Within HSE06 hybrid DFT, Zr3O (space group P6322) (r2SCAN structure) is found to have a ρ₀λ product along a (constant mean free path approximation) of 39.6 ×10⁻¹⁶ Ω m², a (ρ₀λ)_c, constant mean free path of 12.2 ×10⁻¹⁶ Ω m² and a product of bulk resistivity and electron mean free path ρ0λ (constant λ, conductivity averaged over directions) of 22.6 ×10⁻¹⁶ Ω m².